First-principles data

1. slab model of the tetragonal HfO2 (110) surface (P42/nmc, free-standing, 7 cation layers), indexed on a 3.6 × 3.6 × 5.2 Å cell, bare, held to its symmetry: LDA on r²SCAN+rVV10 geometries (remark: not checked against measurements) energy of the crystal that it was cut from relative to the bulk monoclinic (P21/c) phase 114.6 meV per cation